{"formula": "N-decorated O vacancy near the interface of amorphous Al2O3 on amorphous InGa3Zn2O8", "case": "a-InGa3Zn2O8 side of interface 2, d = 0.8 Å", "xc": "TASK", "remark": "one site in one model; the glass itself may hold the carrier; includes a wider rearrangement of the stack; the same calculation in HSE06 missed its lab check", "Et − Ev (+4/+3), a-InGa3Zn2O8 [eV]": 0.38, "Et − Ev (+3/+1), a-InGa3Zn2O8 [eV]": 0.29}
{"formula": "an O vacancy near the interface of amorphous HfO2 on amorphous InGa3Zn2O8", "case": "0.7 Å into the amorphous InGa3Zn2O8 from interface 2", "xc": "HSE06", "remark": "one site in one model; a metastable level; the glass itself may hold the carrier; this method missed its lab check", "Et − Ev (+1/0), a-InGa3Zn2O8 [eV]": 2.61}